DFT results

## clean Co(0001), Cl atom (bonded to W, and to 2 Co of the surface; one of 3 alike) of intact adsorbed WCl5, coverage 1.19 per nm²
r2SCAN+rVV10 results
d_Cl-W: 2.52 Å
min. Cl-Co bond length (to surface): 2.35 Å
max. Cl-Co bond length (adsorbate-substrate): 2.45 Å
height above the topmost non-hydrogen atom of the adsorbate-free surface: 2.1 Å

## α-cristobalite SiO2(101) with 4.9 single silanols per nm², Cl atom (in C2H5Cl3W; bonded to W; accepting an H bond from O; one of 3 alike) of the adsorbed product of the step O-WCl4* + BEt3 → O-WEtCl3* + BEt2Cl (earlier: WCl5 binds at O-H and loses Cl as HCl), coverage 0.61 per nm²
r2SCAN+rVV10 results
remark: the product may have lower forms
d_Cl-W: 2.34 Å
H···A hydrogen-bond length (accepted from O): 2.09 Å
height above the topmost non-hydrogen atom of the adsorbate-free surface: 1.8 Å